PBEsol (partly with r2SCAN force constants) + T-matrix and Boltzmann transport run on gallium antimonide, C incorporated on the Ga sublattice (C_Ga), charge +1, no free-carrier scattering (remark: the same calculation in r2SCAN missed its lab check on dopants that give free carriers; the defect's scattering is probably a little low; the host's gap nearly or wholly closes in this functional; sensitive to a small gap between the defect's levels) finished: threshold defect concentration (lowering the lattice thermal conductivity at 300 K by 10%) = 1.8e+19 cm⁻³, threshold defect concentration (lowering the lattice thermal conductivity at 300 K by 50%) = 3.3e+20 cm⁻³
r²SCAN run on amorphous phase of In-Ga-Zn-O with 3:1:1 cation stoichiometry, O atom (bonded to 4 In; 3.35 Å from the defect) at interstitial H (charge -1; as H on metal; nearest metals In at 1.9 Å, In at 2.0 Å, In at 2.7 Å, Zn at 2.9 Å and In at 3.2 Å) (remark: such values missed their lab check; a learned potential made the glass; usually not the lowest form at this charge; includes a lasting rearrangement of the glass) finished: quadrupole coupling C_Q of ¹⁷O = 2.87 MHz, field-gradient asymmetry η = 0.56
HSE06 on r2SCAN geometries run on non-crystalline Ga-Zn oxide of metal composition Ga:Zn = 2:1, Zn atom (bonded to 3 O; 3.70 Å from the defect) at an O vacancy (charge +2; the missing O was bonded to 1 Ga and 2 Zn; nearest metals Ga at 1.9 Å, Zn at 2.9 Å, Ga at 2.9 Å, Zn at 3.0 Å and Zn at 3.1 Å) (remark: such values missed their lab check; a learned potential made the glass) finished: quadrupole coupling C_Q of ⁶⁷Zn = 58.5 MHz
RPBE ΔSCF on r2SCAN+rVV10 geometries run on clean RuAl(110) surface, surface Ru atom (bonded to H, 6 Al and 4 Ru, and to C of the adsorbate; 0.1 Å above the adsorbate-free surface's top heavy atom) beside reacted AlMe2(OiPr) (split into C4H10AlO (on Al and Ru) and CH3 (on Ru)), coverage 1.00 per nm² (remark: its lab check passed, but had no case like this; its calibration, in a metal, may not carry over; other products may be lower) finished: core-level Ru 3d5/2 binding energy (from the Fermi level, calibrated to one measured line) = 278.82 eV
transition-state theory on rev-vdW-DF2//r2SCAN+rVV10 run on (2×1) oxygen-covered W(110) surface (½ ML in threefold sites), reaction aniline → C6H6N* + H* (by C-H scission, with the H going to the surface's O), 1.13 nm² cell, gas at 10 Pa (remark: this method missed its lab check on sticking probabilities; the product can fall back, so it assumes a further step that takes 1 s; with estimated vibrations) finished: log10 of the net rate per site in s⁻¹, ignoring competing reactions (150 °C) = -12.1, log10 of the net rate per site in s⁻¹, ignoring competing reactions (250 °C) = -12.6, log10 of the net rate per site in s⁻¹, ignoring competing reactions (350 °C) = -12.9, log10 of the net rate per site in s⁻¹, ignoring competing reactions (450 °C) = -13.1
PBEsol run on α-In2Se3-type monolayer of Ga2S3 at the transition state of uniform reversal with its dipole like the polar form's, the polar form is taken with its fourfold metal below and sixfold above, in an applied vertical field D/ε0, positive upward, atoms held fixed (remark: not checked against measurements) finished: energy relative to its polar form at -2 V/nm = 138.10 meV per 5-atom cell, energy relative to its polar form at -1 V/nm = 129.01 meV per 5-atom cell, energy relative to its polar form at -0.4 V/nm = 123.55 meV per 5-atom cell, energy relative to its polar form at 0 V/nm = 119.91 meV per 5-atom cell, energy relative to its polar form at 0.4 V/nm = 116.27 meV per 5-atom cell, energy relative to its polar form at 1 V/nm = 110.81 meV per 5-atom cell
DD-r2SCAN run on monoclinic hafnia in P2_1/c, P incorporated on the O sublattice (P_O), on the O site with 3 Hf neighbours at a mean 2.08 Å, net spin 0 μB at charge +7 and 1 μB at charge +6 (remark: it has rearranged away from the named sites; one charge is never the lowest (negative U); an unsure charge correction; other motions may carry the capture; such barriers missed their lab check, and real ones can be far lower) finished: Marcus capture barrier (electron capture at charge +7) = 0.19 eV
PBEsol ΔSCF on HSE06 geometries run on SiO2 film on the Si(001) substrate in model 2, Si atom (bonded to 1 H at 1.49 Å, 1 O at 1.64 Å and 2 Si at 2.32 to 2.47 Å; bonded to the added H; 1.5 Å into the Si from the interface) at interstitial H (charge 0; spin moment 1 μB; 1.9 Å into the Si from the interface) in a stack (remark: atoms' shifts narrowly missed their lab check; one small model of the interface; the frozen core made Si's shifts 12% too large in test molecules) finished: initial-state part of the Si 2p shift (relative to the same atom without the defect) = -0.38 eV, final-state (screening) part of the Si 2p shift (relative to the same atom without the defect) = 0.16 eV